{"formula": "LiInF4", "sg": "Pbcn", "xc": "DFT-PBEsol", "E_f [eV per atom]": -2.68}
{"formula": "rock-salt YbS", "case": "(001) facet, 8.5 Å thick film", "xc": "SCAN", "remark": "4f levels left out", "IP [eV]": 5.16}
{"formula": "Zr3Ga2", "sg": "P4/mbm", "xc": "DFT-PBE", "N(E) within ~0.2 eV of EF [states/eV per atom]": 1.060}
{"formula": "NaCuSe", "sg": "P4/nmm", "xc": "DFT-PBE", "remark": "doubtful: it includes the strain energy of another functional's geometry", "E_f [eV per atom]": -0.60}
{"formula": "Mo2SiGe", "sg": "P21", "case": "(100) facet, 14.8 Å thick film", "xc": "DFT (r2SCAN)", "surface energy [J/m²]": 1.93}
{"formula": "In3GaS4", "sg": "P3m1", "case": "mercury replacing indium (HgIn) (site 1 of 3), 1 out of 12", "xc": "PBE+D3(BJ)", "remark": "doubtful: the moment doesn't fit the electron count, so bands are partly filled on this k-mesh", "net magnetic moment of the simulation cell (spin only) [Bohr magnetons]": 0.555, "max. atomic spin moment ms [Bohr magnetons]": 0.034}
{"formula": "ZrO2", "case": "thin (100)-oriented layer, ~7 Å thick", "xc": "rev-vdW-DF2", "calculated Eg [eV]": 3.41}
{"formula": "BaCaF4", "sg": "R-3m", "case": "(11-20) facet, 6.3 Å thick film", "xc": "DFT-PBE", "IP [eV]": 6.23}
{"formula": "Ge2Si", "sg": "Pmn21", "case": "(100) facet, 3.9-Å-thick slab passivated with hydrogen", "xc": "DFT (LDA)", "surface energy referenced to the bulk and molecular H2 [J/m²]": 0.215}
{"formula": "Y2InCu", "sg": "P4/mmm", "xc": "SevenNet-l3i5 (machine-learned potential)", "Debye temperature from elastic constants [K]": 220.9}
{"formula": "MgZn2O3", "sg": "P3m1", "case": "nitrogen replacing oxygen (NO) (next to 3 Mg and 1 Zn), N doping level: 8.33%", "xc": "DFT (r2SCAN)", "a [Å]": 3.229, "c-axis length [Å]": 7.938, "⟨dNN⟩ (dopant site, 4-fold coordination) [Å]": 2.002, "volumetric strain based on volume per atom [%]": 0.891}
{"formula": "AlIn3Sb4", "sg": "P-43m", "xc": "DFT (r2SCAN)", "mixing enthalpy with respect to F-43m InSb and F-43m AlSb [meV per atom]": 5.958}
{"formula": "ZrNbN2", "sg": "P-6m2", "case": "(11-20) facet, 6.1 Å thick film", "xc": "AM05", "workfunction [eV]": 3.22}
{"formula": "NbAl", "sg": "Cmmm", "case": "zinc replacing aluminum (ZnAl) (site 2 of 2), Zn doping level: 16.7%", "xc": "DFT-PBEsol", "a [Å]": 3.981, "cell parameter along the b axis [Å]": 12.82, "c-axis length [Å]": 3.830, "⟨dNN⟩ (dopant site, 12-fold coordination) [Å]": 2.850, "volumetric strain based on volume per atom [%]": -0.833}
{"formula": "Ru4GeSi3", "sg": "R3", "case": "neutral Ge-on-Ru antisite (next to 1 Ge, 6 Ru and 6 Si), 32-atom cell, from the pure elements", "xc": "DFT (r2SCAN)", "remark": "doubtful: it includes the strain energy of another functional's geometry", "energy of formation [eV]": 2.92}
{"formula": "NaH", "sg": "Fm-3m", "case": "(110) facet, 11.9 Å thick film", "xc": "DFT-PBEsol", "remark": "doubtful: it includes the strain energy of another functional's geometry", "surface energy [J/m²]": 0.50}